OFR2 predicts that AgAu6In2 (C2/m) has a D(E) averaged from about 0.2 eV below to about 0.2 eV above EF of 0.310 states/eV per atom. r2SCAN gives Co2Pt2Cu3 (C2/m) a D(E) averaged from about 0.2 eV below to about 0.2 eV above EF of 0.606 states/eV per atom, a degree of spin polarisation around EF of -47.93 % and a largest local spin magnetic moment μ_spin of 2.059 μB. HSE06 gives TiVIr6 (P-6m2) (at 20 GPa) a D(E) averaged from about 0.2 eV below to about 0.2 eV above EF of 0.315 states/eV per atom. LDA gives CoGa2 (P4/mmm) a D(E) averaged from about 0.2 eV below to about 0.2 eV above EF of 0.531 states/eV per atom and an average Fermi velocity of 5.527 10⁵ m/s.